r2SCAN gives N-site Ge (GeN) in wurtzite gallium nitride (net spin 2 μB at charge +1 and 1 μB at charge 0) (remark: such values missed their lab check) a spectral width of the emission at T = 0 K (e⁻ capture, initial q = +1) of 0.37 eV.